Calculated properties

Cs₂LiAgBr₂Cl₂ [Pmm2, orthorhombic]
functional: DFT-r2SCAN
remark: doubtful: the cell and its end members may not have kept one structure
energy of mixing ΔE_mix (reference states: Cs₂LiAgBr₄ and Cs₂LiAgCl₄, both in space group P4mm): 10.39 meV per atom

Cs2LiAgBr3Cl [P4mm]
functional: DFT-PBEsol
remark: doubtful: the cell and its end members may not have kept one structure
energy of mixing ΔE_mix (reference states: Cs₂LiAgBr₄ and Cs₂LiAgCl₄, both in space group P4mm): 0.602 meV per atom

Cs₂LiAgBrCl₃ [Pmm2, orthorhombic]
functional: DFT-HSE06
remark: doubtful: the cell and its end members may not have kept one structure
energy of mixing ΔE_mix (reference states: Cs₂LiAgBr₄ and Cs₂LiAgCl₄, both in space group P4mm): 5.018 meV per atom